First-principles data

Q: What does r²SCAN give for an In atom (bonded to 5 O; to 6 O without the defect; 3.43 Å from the defect) (the higher in shift of 2 such) at interstitial H (charge -1; as a hydroxyl; nearest metals Zn at 2.4 Å, Zn at 2.4 Å, Zn at 2.4 Å, Zn at 2.9 Å and Zn at 3.0 Å) in InGaZnO4 (amorphous) (remark: not checked against measurements; a learned potential made the glass; metals trap two of the electrons, and in HSE06 such forms are almost never as stable as charge +1; includes a lasting rearrangement of the glass; without the cell's charged background, about 0.2 eV higher per unit of positive charge; with the core hole its sign may differ)?
A: The initial-state In 1s core-level binding energy shift relative to the In average in the defect-free film is 0.13 eV and the initial-state In 1s core-level binding energy shift relative to the same atom in the defect-free structure is 0.22 eV.

Task: estimate the rev-vdW-DF2 result for an ordered monolayer of the silanetriol C4H12O3Si (O-H* + R-Si(OH)3 → O-Si(OH)2R* + H2O, R = butyl) on α-cristobalite SiO2(101) with 4.9 single silanols per nm² (2.45 molecules per nm², 1 per cell) (remark: this kind of calculation missed its lab check; such tilts were far too large; the silanes aren't cross-linked).
Answer: chain tilt with respect to the substrate normal 72 degrees

Q: What does harmonic transition-state theory on r2SCAN+rVV10//rev-vdW-DF2 give for HCOOH(ads) → COOH(ads) + H(ads) on the Ru(0001) surface (remark: the same calculation in rev-vdW-DF2 missed its lab check on barriers)?
A: The log10 k_fwd (s⁻¹) at 200 °C is 12.6, the log10 k_fwd (s⁻¹) at 300 °C is 12.6, the log10 k_fwd (s⁻¹) at 400 °C is 12.5, the log10 k_b (s⁻¹ per site, unit coverages) at 300 °C is 4.7 and the log10 of the reactive sticking probability at 300 °C is 0.0.

Task: estimate the r2SCAN + T-matrix and Boltzmann transport result for Si on Hf's site in monoclinic HfO2 in P21/c (charge -2, no free-carrier scattering, 1e20 defects/cm³, averaged over directions) (remark: this method missed its lab check on dopants that give free carriers; the defect's scattering is probably a little low; the host's anharmonic force constants fit less well than usual).
Answer: lattice thermal conductivity at 300 K with defect scattering from force-constant changes only 10.2 W/m·K

Q: What does rev-vdW-DF2 give for Mo(N(CH3)2)4 adsorbed on Mo(110) precovered with 11.4 Si per nm² (1.75 nm² surface supercell) (remark: this method missed its lab check on clean surfaces; includes a transfer of charge that depends on the cell, and is probably overstated)?
A: The energy of adsorption (negative = exothermic) is -1.50 eV.

Q: What does ωB97X-D3(BJ) give for gaseous AuMe3(PMe3)⁺ (doublet, cation of: trimethyl(trimethylphosphine)gold)?
A: The maximum Hirshfeld spin population on a single CH3 ligand is 0.42 and the Hirshfeld spin on the P(CH3)3 fragment is 0.02.